formula, space group, method, bulk modulus [GPa]
NbTeSe, P21/m, r2SCAN+D4, 40
NbSiSb, P4/nmm, PBEsol, 148